Calculations on the point defect As_Se (5-fold site) in manganese selenide [No. 38] (1 of 12 replaced) with B3LYP yield a calculated width of the largest electronic gap close to E_F of 1.289 eV, a calculated HOMO-LUMO gap of 1.083 eV, a net spin magnetization integrated over the cell of 1 μ_B and a max. atomic spin moment m_s of 4.500 μ_B. Experiment gives undoped MnSe (NaCl type, Fm-3m) a band gap of 2.5 eV.
Calculations on a (101) surface slab of cadmium oxide (approximately 10 Å thick, with Zn on the outermost Cd sites) with DFT-r2SCAN yield an ionisation energy of 5.90 eV.
Calculations on the neutral point defect V_Ca in Ca₆HfS₈ (calcium hafnium sulfide) [No. 225] (30 atoms per supercell) with TASK (remark: doubtful: the moment doesn't fit the electron count, so bands are partly filled on this k-mesh) yield a net spin magnetization integrated over the cell of 1.346 μ_B and a max. atomic spin moment m_s of 0.124 μ_B.
With DFT-PBEsol, we obtain for the point defect Hf_Zr (next to 3 C and 3 N) in Zr₂TiCN₂ [No. 156] (1 of 8 replaced) an electronic density of states near the Fermi level (within about 0.4 eV) of 0.321 states/eV per atom.
Calculations on the point defect P_S in RbEuS₂ (rubidium europium sulfide) [No. 166] (1 of 14 replaced) with rMS-RPBEl yield an electronic density of states near the Fermi level (within about 0.4 eV) of 1.034 states/eV per atom, a degree of spin polarisation around E_F of 97.07 %, a net spin magnetization integrated over the cell of 41 μ_B and a max. atomic spin moment m_s of 6.236 μ_B.
With DFT-PBEsol, we obtain for the (001) face of Zr-Pd-Au compound Zr₂Pd₂Au [No. 63] (t_film = 7.3 Å) a surface formation energy of 1.59 J/m^2.
Calculations on CoInSn [P4/mbm] with DFT (LDA) yield an electronic density of states near the Fermi level (within about 0.4 eV) of 0.695 states/eV per atom.
Calculations on In₄TaNb₃O₁₆ (indium tantalum niobium oxide) [No. 5] with DFT-PBEsol yield a V/N of 12.1 Å³ per atom.
With DFT-r2SCAN, we obtain for the neutral point defect V_Sn in Mg-Sc-Pd-Sn compound MgScPd₄Sn₂ [No. 166] (32 atoms per supercell) an electronic density of states near the Fermi level (within about 0.4 eV) of 0.409 states/eV per atom.
Calculations on the point defect Si_P in GaBP₂ [No. 115] (1 of 16 replaced) with DFT-HSE06 (remark: doubtful) yield a net spin magnetization integrated over the cell of 0.000 μ_B and a max. atomic spin moment m_s of 0.000 μ_B.
Calculations on the point defect Li_Cu in MgCuO₂ (magnesium copper oxide) [No. 67] (1 of 8 replaced) with BEEF-vdW yield an electronic density of states near the Fermi level (within about 0.4 eV) of 0.250 states/eV per atom.
Calculations on MnBi2GeS6 [R3] with DFT-HSE06 (remark: not the ground state; doubtful: the moment doesn't fit the electron count, so bands are partly filled on this k-mesh) yield a calculated width of the largest electronic gap close to E_F of 0.361 eV, a calculated HOMO-LUMO gap of 0.000 eV and a max. atomic spin moment m_s of 3.909 μ_B.
Calculations on the neutral point defect V_Cd (next to 4 Se) in MgCd₃S₂Se₂ [No. 160] (32-atom supercell, referenced to the pure elements) with r2SCAN+D4 (remark: doubtful: it includes the strain energy of another functional's geometry) yield a ΔE_f of 3.85 eV.
Calculations on a neutral Ba vacancy in Ba2Au4AgSi3 [P-4m2] (30-atom cell) with DFT-HSE06 yield an electronic density of states near the Fermi level (within about 0.4 eV) of 0.353 states/eV per atom.
With DFT-PBEsol, we obtain for CsRbV₂N₄ (cesium rubidium vanadium nitride) [No. 216] an electron band mass of 0.21 m_e.
With MEAM (force field), we obtain for the (010) surface of Pt5Al [Cmmm] (11.7 Å film) a surface formation energy of 2.33 J/m^2.